- CoAl3 (space group R-3m), (11-20) surface, 5.6 Å film: r2SCAN (remark: doubtful: it includes the strain energy of another functional's geometry) surface energy 1.47 J m-2
- rock-salt ScN (space group Fm-3m), (001) surface, 6.8 Å film: rev-vdW-DF2 surface energy 1.50 J m-2
- CV₂ (space group #164), (11-20) surface, film thickness 4.3 Å: PBEsol surface energy 3.61 J m-2
- Cs₃HBr₂ (space group #187), (11-20) surface, film thickness 4.9 Å: PBE surface energy 0.10 J m-2